DFT results

## monoclinic Hf5TaC6 in C2/m
PET-OMAD-S (machine-learned potential) results
formation energy: -1.00 eV per atom

## FeCu7 in I4/mmm
DFT-PBEsol results
formation energy: 0.09 eV per atom

## hexagonal CdTe in P6422
SevenNet-l3i5 (machine-learned potential) results
formation energy: -0.37 eV per atom
observed: CdTe (F-43m): formation enthalpy -92 kJ/mol (298 K)

## YFe2NiGa4 in R-3m
DFT (LDA) results
remark: doubtful: it includes the strain energy of another functional's geometry
formation energy: -0.26 eV per atom

## hexagonal WVS2Se2 in P-6m2
rVV10 results
formation energy: -0.72 eV per atom

## hexagonal FeCo3 in P-6m2
rVV10 results
formation energy: 0.05 eV per atom

## tetragonal RhPt5Ag4 in P4/mmm
DFT-r2SCAN results
formation energy: 0.01 eV per atom

## Ag2CuSiS2Se2 in C2
DFT-PBEsol results
formation energy: -0.27 eV per atom

## tetragonal TiV5C4 in P4/m
AM05 results
remark: doubtful: it includes the strain energy of another functional's geometry
formation energy: -0.44 eV per atom

## trigonal WMoS2Se2 in P3m1
rev-vdW-DF2 results
formation energy: -0.80 eV per atom

## triclinic KHSeO3 in P-1
DFT-r2SCAN results
formation energy: -1.31 eV per atom
observed: KHSeO3 (phase not stated): formation enthalpy -773.49 kJ/mol (polycrystal, 298.15 K, solution calorimetry)

## orthorhombic MgCd2Te3 in Imm2
DFT-PBEsol results
formation energy: -0.52 eV per atom

## Ag2GaBiGeO6 in C2
DFT (LDA) results
remark: doubtful: it includes the strain energy of another functional's geometry
formation energy: -1.29 eV per atom

## rhombohedral InGa3Al4As8 in R3m
DFT-PBEsol results
formation energy: -0.35 eV per atom

## monoclinic ScSbSe3 in Cc
DFT-r2SCAN results
remark: doubtful: it includes the strain energy of another functional's geometry
formation energy: -0.95 eV per atom

## trigonal Lu2CN2O2 in P-3m1
DFT-r2SCAN results
formation energy: -2.39 eV per atom